Computed values

When the fcc Ir(111) / melt-quenched TaN (≈ 15 Å) / fcc Ir(111) trilayer (minimum-energy sample among 3 small ones, layers listed bottom up, close-packed directions aligned, leads in twin orientation) is calculated with PBEsol (remark: the same calculation in r2SCAN missed its lab check; a learned potential made the glass), the rigid work of separation (at the weakest rigid cut) is 4.21 J/m², the relaxed work of separation (at the weakest rigid cut) is 4.04 J/m², the rigid work of separation (between the lower Ir and the TaN) is 6.87 J/m² and the rigid work of separation (between the TaN and the upper Ir) is 6.58 J/m².

When the bcc Mo(110) / about 10 Å of melt-quenched TaN / fcc Cu(111) junction (the lowest in energy of 3 small samples, listed from the bottom up, matched at 11:14 surface cells, strained by up to 1.7%, each crystal's close-packed rows turned from the last one's by 4°) is calculated with PBEsol (remark: the same calculation in r2SCAN missed its lab check; a learned potential made the glass), the rigid work of separation (at the weakest rigid cut) is 3.10 J/m², the relaxed work of separation (at the weakest rigid cut) is 2.97 J/m², the rigid work of separation (between the lower Mo and the TaN) is 5.51 J/m² and the rigid work of separation (between the TaN and the upper Cu) is 3.54 J/m².

We ran r2SCAN+rVV10 on r2SCAN geometries on cleavage on the (111) plane of ZrC in Fm-3m (cut between atomic planes 1.36 Å apart, with Zr outermost on one side and C on the other) (remark: not checked against measurements; r2SCAN probably overstates the clean faces' magnetism) and found that its rigid work of separation (both faces together, unrelaxed) is 10.94 J/m² and its peak traction (in rigid separation, estimated at r2SCAN's peak opening) is 67.9 GPa.

We ran PBEsol on the CsCl-type RhAl(110) / about 10 Å of melt-quenched TaN / CsCl-type RhAl(110) junction (energetically most favorable of 3 small supercell samples, bottom-to-top layer order, in-plane alignment with close-packed rows parallel) (remark: the same calculation in r2SCAN missed its lab check; a learned potential made the glass) and found that its rigid work of separation (at the weakest rigid cut) is 2.89 J/m², its relaxed work of separation (at the weakest rigid cut) is 2.11 J/m², its rigid work of separation (between the lower RhAl and the TaN) is 2.89 J/m² and its rigid work of separation (between the TaN and the upper RhAl) is 4.16 J/m².

When the body-centred cubic Mo(110) / melt-quenched TaN / body-centred cubic Mo(110) structure with a TaN thickness near 15 Å (energetically most favorable of 3 small supercell samples, bottom-to-top layer order, in-plane alignment with close-packed rows parallel) is calculated with RPBE (remark: the same calculation in r2SCAN missed its lab check; a learned potential made the glass), the rigid work of separation (at the weakest rigid cut) is 3.99 J/m², the relaxed work of separation (at the weakest rigid cut) is 2.38 J/m², the rigid work of separation (between the lower Mo and the TaN) is 4.43 J/m² and the rigid work of separation (between the TaN and the upper Mo) is 5.09 J/m².

When the bcc W(110) / about 10 Å of melt-quenched TiN / bcc W(110) junction (the lowest in energy of 3 small samples, listed from the bottom up, close-packed rows parallel) is calculated with r²SCAN (remark: this method missed its lab check; a learned potential made the glass; the film is partly ordered), the rigid work of separation (at the weakest rigid cut) is 5.02 J/m², the relaxed work of separation (at the weakest rigid cut) is 3.13 J/m², the rigid work of separation (between the lower W and the TiN) is 7.47 J/m² and the rigid work of separation (between the TiN and the upper W) is 5.58 J/m².

We ran r²SCAN on the fcc Cu(111) / melt-quenched TiN (≈ 5 Å) / fcc Cu(111) trilayer (mean of 3 small samples, listed from the bottom up, close-packed rows parallel, the two leads aligned) (remark: this method missed its lab check; a learned potential made the glass; the film has reacted with the leads; it has moments that may be an artifact) and found that its rigid work of separation (at the weakest rigid cut) is 1.99 J/m² and its relaxed work of separation (at the weakest rigid cut) is 1.44 J/m².

We ran r²SCAN on the fcc Cu(111) / melt-quenched W2C (≈ 10 Å) / fcc Cu(111) trilayer (mean of 3 small samples, listed from the bottom up, close-packed rows parallel, the two leads twinned) (remark: this method missed its lab check; a learned potential made the glass) and found that its rigid work of separation (at the weakest rigid cut) is 3.11 J/m² and its relaxed work of separation (at the weakest rigid cut) is 2.92 J/m².

When the CsCl-type IrAl(110) / about 10 Å of melt-quenched TiN / CsCl-type IrAl(110) junction (energetically most favorable of 3 small supercell samples, bottom-to-top layer order, in-plane alignment with close-packed rows parallel) is calculated with r²SCAN (remark: this method missed its lab check; a learned potential made the glass), the rigid work of separation (at the weakest rigid cut) is 3.30 J/m², the relaxed work of separation (at the weakest rigid cut) is 2.68 J/m², the rigid work of separation (between the lower IrAl and the TiN) is 4.06 J/m² and the rigid work of separation (between the TiN and the upper IrAl) is 3.30 J/m².

We ran r²SCAN on the fcc Cu(111) / about 10 Å of melt-quenched Ta / fcc Cu(111) junction (minimum energy among 3 small samples, stack listed from the bottom, parallel close-packed rows, electrodes aligned with each other) (remark: this method missed its lab check; a learned potential made the glass; the film is partly ordered) and found that its rigid work of separation (at the weakest rigid cut) is 2.92 J/m², its relaxed work of separation (at the weakest rigid cut) is 2.68 J/m², its rigid work of separation (between the lower Cu and the Ta) is 3.72 J/m² and its rigid work of separation (between the Ta and the upper Cu) is 3.86 J/m².

When cleavage on the (010) plane of HfO2 in P21/c (baddeleyite structure, axes a < b < c, β = 100°, cut between atomic planes 0.08 Å apart, with O outermost on both sides) is calculated with r2SCAN+rVV10 on r2SCAN geometries (remark: not checked against measurements), the rigid work of separation (both faces together, unrelaxed) is 6.85 J/m² and the peak traction (in rigid separation, estimated at r2SCAN's peak opening) is 48.5 GPa.

When the bcc Mo(110) / about 10 Å of melt-quenched Ti2ON / bcc Mo(110) junction (mean of 3 small samples, listed from the bottom up, close-packed rows parallel) is calculated with r²SCAN (remark: this method missed its lab check; a learned potential made the glass), the rigid work of separation (at the weakest rigid cut) is 4.25 J/m² and the relaxed work of separation (at the weakest rigid cut) is 3.22 J/m².

When the body-centred cubic Mo(110) / melt-quenched MoO2 / body-centred cubic Mo(110) structure with a MoO2 thickness near 4 Å (energetically most favorable of 3 small supercell samples, bottom-to-top layer order, in-plane alignment with close-packed rows parallel) is calculated with r²SCAN (remark: this method missed its lab check; a learned potential made the glass; the film has reacted with the leads; it has moments that may be an artifact), the rigid work of separation (at the weakest rigid cut) is 2.62 J/m², the relaxed work of separation (at the weakest rigid cut) is 0.59 J/m², the rigid work of separation (between the lower Mo and the MoO2) is 4.72 J/m² and the rigid work of separation (between the MoO2 and the upper Mo) is 8.46 J/m².

We ran RPBE on the L12 Al3Sc(111) / about 10 Å of melt-quenched TiN / L12 Al3Sc(111) junction (minimum-energy sample among 3 small ones, layers listed bottom up, close-packed directions aligned, leads in twin orientation) (remark: the same calculation in r2SCAN missed its lab check; a learned potential made the glass; the film has reacted with the leads) and found that its rigid work of separation (at the weakest rigid cut) is 2.13 J/m², its rigid work of separation (between the lower Al3Sc and the TiN) is 6.18 J/m² and its rigid work of separation (between the TiN and the upper Al3Sc) is 2.67 J/m².

When the body-centred cubic W(110) / melt-quenched Ta3SiN2 / body-centred cubic W(110) structure with a Ta3SiN2 thickness near 10 Å (energetically most favorable of 3 small supercell samples, bottom-to-top layer order, in-plane alignment with close-packed rows parallel) is calculated with r²SCAN (remark: this method missed its lab check; a learned potential made the glass), the rigid work of separation (at the weakest rigid cut) is 4.98 J/m², the relaxed work of separation (at the weakest rigid cut) is 3.71 J/m², the rigid work of separation (between the lower W and the Ta3SiN2) is 6.07 J/m² and the rigid work of separation (between the Ta3SiN2 and the upper W) is 5.80 J/m².

When the bcc Mo(110) / about 7 Å of melt-quenched MoO2 / bcc W(110) junction (mean of 3 small samples, listed from the bottom up, strained by up to 0.3%, close-packed rows parallel) is calculated with r²SCAN (remark: this method missed its lab check; a learned potential made the glass; the film has reacted with the leads), the rigid work of separation (at the weakest rigid cut) is 2.55 J/m² and the relaxed work of separation (at the weakest rigid cut) is 1.25 J/m².

We ran r²SCAN on the MnP-type NiSi(010) / about 5 Å of melt-quenched TiN / MnP-type NiSi(010) junction (3 small samples averaged, order bottom to top, close-packed directions aligned) (remark: this method missed its lab check; a learned potential made the glass; the film has reacted with the leads) and found that its rigid work of separation (at the weakest rigid cut) is 3.25 J/m² and its relaxed work of separation (at the weakest rigid cut) is 2.06 J/m².

When the CsCl-type NiAl(110) / about 10 Å of melt-quenched W2N / CsCl-type NiAl(110) junction (3 small samples averaged, order bottom to top, close-packed directions aligned) is calculated with r²SCAN (remark: this method missed its lab check; a learned potential made the glass; the film has reacted with the leads), the rigid work of separation (at the weakest rigid cut) is 3.30 J/m² and the relaxed work of separation (at the weakest rigid cut) is 2.49 J/m².

When mode I cleavage on (10-11) in SiO2 in P3121, No. 152 (α-quartz, corrugated cleavage surfaces interlocking by 0.76 Å, both O-terminated) is calculated with PBEsol on rescaled r2SCAN geometries (remark: not checked against measurements; this cut was chosen for its relaxed work, and a flat one may break fewer bonds; the indices depend on the axes' setting, which may be turned 180° about c from the usual one), the rigid work of separation (both faces together, unrelaxed) is 5.64 J/m² and the peak traction (in rigid separation, estimated at r2SCAN's peak opening) is 43.0 GPa.

We ran r2SCAN+rVV10 on r2SCAN geometries on mode I cleavage on (11-20) in LiNbO3 in R3c, No. 161 (LiNbO3-type structure, a corrugated cut whose sides interlock by 0.73 Å, with O outermost on both sides) (remark: not checked against measurements; this cut was chosen for its relaxed work, and a flat one may break fewer bonds) and found that its rigid work of separation (both faces together, unrelaxed) is 4.46 J/m² and its peak traction (in rigid separation, estimated at r2SCAN's peak opening) is 28.1 GPa.

We ran r²SCAN on the hcp Ru(0001) / ~5 Å melt-quenched TiN / hcp Ru(0001) junction (3 small samples averaged, order bottom to top, close-packed directions aligned) (remark: this method missed its lab check; a learned potential made the glass; the film has reacted with the leads) and found that its rigid work of separation (at the weakest rigid cut) is 4.04 J/m² and its relaxed work of separation (at the weakest rigid cut) is 2.95 J/m².

When the bcc Mo(110) / about 10 Å of melt-quenched Ta2ON / bcc Mo(110) junction (mean of 3 small samples, listed from the bottom up, close-packed rows parallel) is calculated with r²SCAN (remark: this method missed its lab check; a learned potential made the glass; the film is partly ordered), the rigid work of separation (at the weakest rigid cut) is 4.18 J/m² and the relaxed work of separation (at the weakest rigid cut) is 2.11 J/m².

When the fcc Rh(111) / about 10 Å of melt-quenched TaN / fcc Rh(111) junction (mean of 3 small samples, listed from the bottom up, close-packed rows parallel, the two leads twinned) is calculated with r²SCAN (remark: this method missed its lab check; a learned potential made the glass; the film is partly ordered; it has moments that may be an artifact), the rigid work of separation (at the weakest rigid cut) is 3.50 J/m² and the relaxed work of separation (at the weakest rigid cut) is 3.04 J/m².

When the bcc Mo(110) / about 7 Å of melt-quenched MoO2 / fcc Cu(111) junction (the lowest in energy of 3 small samples, listed from the bottom up, matched at 11:14 surface cells, strained by up to 1.7%, each crystal's close-packed rows turned from the last one's by 4°) is calculated with RPBE (remark: the same calculation in r2SCAN missed its lab check; a learned potential made the glass; the film has reacted with the leads), the rigid work of separation (at the weakest rigid cut) is 0.95 J/m², the relaxed work of separation (at the weakest rigid cut) is 0.62 J/m², the rigid work of separation (between the lower Mo and the MoO2) is 8.04 J/m² and the rigid work of separation (between the MoO2 and the upper Cu) is 0.95 J/m².